Computed values

CuP₂Zr in P4/nmm by GGA-PBEsol → formation enthalpy -0.86 eV atom⁻¹
GaPdSc in P-62m by BEEF-vdW → formation enthalpy -0.81 eV atom⁻¹
AlSnV₄ in I422, lattice fixed to that of Ta₄AlSn by r²SCAN → electronic density of states near the Fermi level (within about 0.2 eV) 0.814 states/eV per atom, G_H 37.43 GPa, Young's modulus (Voigt–Reuss–Hill average) 92.40 GPa, C11 96.62 GPa, C12 22.50 GPa, C13 29.87 GPa
Cs₂MgSnTe₄ in I-42m by GGA-PBEsol → bulk modulus 17 GPa
CoMg₂Sc₂ in I4/mmm, under an applied pressure of 2 GPa by PET-OMat-S (machine-learned potential) → volume per atom 19.5 Å³/atom
YNiLi in Pmma by r²SCAN → ρ 4.063 g cm⁻³, average nearest-neighbor distance 2.670 Å, lattice parameter along the a axis 4.039 Å, lattice constant b 3.608 Å
Lu2Pd3ZnSi4 in P-4m2 by MACE-MPA-0 (machine-learned potential) → lowest zone-centre optic mode frequency (negative when imaginary) 44.20 cm^-1
Eu₂FH₃ in P-3m1 by GGA-PBEsol → formation enthalpy -1.38 eV atom⁻¹